trigonal LiCaNi2Ge2 (space group P-3m1); r²SCAN; elongation of the equilibrium crystal shape 1.08; degree of flatness of the equilibrium particle shape 1; dominant facet family's share of the equilibrium crystal shape (ECS) area 40 %; weighted surface energy of the Wulff shape 1.13 J/m²; formation energy of a 5 nm nanoparticle -0.384 eV per atom; particle sphericity from the Wulff construction 0.94
hexagonal Sr2Mg12Ag7 (space group P-6); r2SCAN+rVV10; elongation of the equilibrium crystal shape 1.04; degree of flatness of the equilibrium particle shape 1; dominant facet family's share of the equilibrium crystal shape (ECS) area 49 %; weighted surface energy of the Wulff shape 0.873 J/m²; formation energy of a 5 nm nanoparticle 0.011 eV per atom; particle sphericity from the Wulff construction 0.96
HoTe3 (space group Cmcm); r2SCAN+D4; elongation of the equilibrium crystal shape 1.02; degree of flatness of the equilibrium particle shape 2.9; dominant facet family's share of the equilibrium crystal shape (ECS) area 54 %; weighted surface energy of the Wulff shape 0.30 J/m²; formation energy of a 5 nm nanoparticle -0.964 eV per atom; particle sphericity from the Wulff construction 0.78
orthorhombic Sc3Fe2Si3 (space group Cmcm); r²SCAN; elongation of the equilibrium crystal shape 1.13; degree of flatness of the equilibrium particle shape 1.243; dominant facet family's share of the equilibrium crystal shape (ECS) area 22 %; weighted surface energy of the Wulff shape 1.66 J/m²; formation energy of a 5 nm nanoparticle -0.462 eV per atom; particle sphericity from the Wulff construction 0.94
orthorhombic TiGe (space group Pnma); r2SCAN+rVV10; elongation of the equilibrium crystal shape 1.11; degree of flatness of the equilibrium particle shape 1.035; dominant facet family's share of the equilibrium crystal shape (ECS) area 42 %; weighted surface energy of the Wulff shape 1.53 J/m²; formation energy of a 5 nm nanoparticle -0.457 eV per atom; particle sphericity from the Wulff construction 0.90
monoclinic Sc3MoN4 (space group P2/c); r²SCAN; elongation of the equilibrium crystal shape 1.001; degree of flatness of the equilibrium particle shape 1.05; dominant facet family's share of the equilibrium crystal shape (ECS) area 66 %; weighted surface energy of the Wulff shape 1.44 J/m²; formation energy of a 5 nm nanoparticle -1.632 eV per atom; particle sphericity from the Wulff construction 0.81
orthorhombic Y2GeAs (space group Cmcm); r²SCAN; elongation of the equilibrium crystal shape 1.01; degree of flatness of the equilibrium particle shape 1.04; dominant facet family's share of the equilibrium crystal shape (ECS) area 71 %; weighted surface energy of the Wulff shape 0.85 J/m²; formation energy of a 5 nm nanoparticle -1.197 eV per atom; particle sphericity from the Wulff construction 0.84
orthorhombic Pt3Ge2 (space group Pnma); r²SCAN; elongation of the equilibrium crystal shape 1.15; degree of flatness of the equilibrium particle shape 1.27; dominant facet family's share of the equilibrium crystal shape (ECS) area 23 %; weighted surface energy of the Wulff shape 1.21 J/m²; formation energy of a 5 nm nanoparticle -0.283 eV per atom; particle sphericity from the Wulff construction 0.93
Heusler ScNi2Ga; r²SCAN; elongation of the equilibrium crystal shape 1; degree of flatness of the equilibrium particle shape 1; weighted surface energy of the Wulff shape 1.506 J/m²; formation energy of a 5 nm nanoparticle -0.395 eV per atom; particle sphericity from the Wulff construction 0.91
monoclinic HfSi2O6 (space group C2/c); r2SCAN+rVV10; elongation of the equilibrium crystal shape 1.19; degree of flatness of the equilibrium particle shape 1.03; dominant facet family's share of the equilibrium crystal shape (ECS) area 43 %; weighted surface energy of the Wulff shape 1.22 J/m²; formation energy of a 5 nm nanoparticle -3.163 eV per atom; particle sphericity from the Wulff construction 0.874
Ba5SrO6 (space group C2/m); r²SCAN; elongation of the equilibrium crystal shape 1.004; degree of flatness of the equilibrium particle shape 1; dominant facet family's share of the equilibrium crystal shape (ECS) area 67 %; weighted surface energy of the Wulff shape 0.41 J/m²; formation energy of a 5 nm nanoparticle -2.712 eV per atom; particle sphericity from the Wulff construction 0.81
tetragonal CoZn3 (space group I4/mmm); r²SCAN; elongation of the equilibrium crystal shape 1; degree of flatness of the equilibrium particle shape 1.01; dominant facet family's share of the equilibrium crystal shape (ECS) area 41 %; weighted surface energy of the Wulff shape 1.42 J/m²; formation energy of a 5 nm nanoparticle 0.110 eV per atom; particle sphericity from the Wulff construction 0.95